DFT results

r2SCAN+rVV10 predicts that Ir (111) (Fm$\bar{3}$m) deposited on Ag$_2$BaGeS$_4$ (110) (I$\bar{4}$2m) has a shortest nearest-neighbor distance across the interface of 2.31 Å and an interface dipole barrier of 1.48 eV.
r2SCAN+rVV10 predicts that Ru$_2$Si (001) (Pnma) deposited on ThO$_2$ (111) (Fm$\bar{3}$m) has a shortest nearest-neighbor distance across the interface of 1.74 Å and an interface dipole barrier of 1.40 eV.
r2SCAN+rVV10 gives ScPt (110) (Pm$\bar{3}$m) deposited on RuGe (110) (P2$_1$3) a shortest nearest-neighbor distance across the interface of 2.48 Å and an interface dipole barrier of -1.40 eV.
r2SCAN+rVV10 predicts that C (0001) (P6$_3$/mmc) deposited on ZnPtF$_6$ (12$\bar{3}$2) (R$\bar{3}$) has a shortest nearest-neighbor distance across the interface of 2.75 Å and an interface dipole barrier of -2.45 eV.
r2SCAN+rVV10 predicts that LaNi$_2$ (110) (Fd$\bar{3}$m) deposited on Ca$_2$Ge (011) (Pnma) has a shortest nearest-neighbor distance across the interface of 2.35 Å and an interface dipole barrier of -0.06 eV.
r2SCAN+rVV10 predicts that P4/mmm NbRu(110) on Cm B4C(010) has a shortest nearest-neighbor distance across the interface of 2.06 Å and an interface dipole barrier of 0.00 eV.
r2SCAN+rVV10 predicts that Fm-3m HfN(100) on P-421m BaSe3(001) has a shortest nearest-neighbor distance across the interface of 2.54 Å and an interface dipole barrier of -3.07 eV.
r2SCAN+rVV10 gives In (001) (I4/mmm) deposited on YCuS$_2$ (100) (Pnma) a shortest nearest-neighbor distance across the interface of 2.71 Å and an interface dipole barrier of -0.24 eV.
r2SCAN+rVV10 predicts that Fd-3m LiZn(111) on Pbcn AlTaO4(010) has a shortest nearest-neighbor distance across the interface of 1.89 Å and an interface dipole barrier of -0.39 eV.
r2SCAN+rVV10 gives P4/mmm TiAl(101) on Pnma SnSe(100) a shortest nearest-neighbor distance across the interface of 2.43 Å and an interface dipole barrier of 0.13 eV.
r2SCAN+rVV10 gives YSe (100) (Fm$\bar{3}$m) deposited on SnO (001) (P4/nmm) a shortest nearest-neighbor distance across the interface of 3.31 Å and an interface dipole barrier of -1.26 eV.
r2SCAN+rVV10 predicts that NiSi$_2$ (111) (Fm$\bar{3}$m) deposited on Sb$_2$Te$_2$Se (0001) (R$\bar{3}$m) has a shortest nearest-neighbor distance across the interface of 2.83 Å and an interface dipole barrier of 0.18 eV.
r2SCAN+rVV10 predicts that CuSe$_2$ (010) (Pnnm) deposited on InI (010) (Cmcm) has a shortest nearest-neighbor distance across the interface of 3.08 Å and an interface dipole barrier of 0.54 eV.
r2SCAN+rVV10 gives Ta$_2$N (10$\bar{1}$0) (P$\bar{3}$1m) deposited on AlInN$_2$ (010) (Pmc2$_1$) [wurtzite (10-10)] a shortest nearest-neighbor distance across the interface of 1.99 Å and an interface dipole barrier of 0.75 eV.
r2SCAN+rVV10 predicts that LaMg (110) (Pm$\bar{3}$m) deposited on SrIn$_2$O$_4$ (001) (Pnma) has a shortest nearest-neighbor distance across the interface of 1.98 Å and an interface dipole barrier of 0.21 eV.
r2SCAN+rVV10 predicts that P4/mmm FePt(100) on F-43m BP(110) has a shortest nearest-neighbor distance across the interface of 2.14 Å and an interface dipole barrier of -0.61 eV.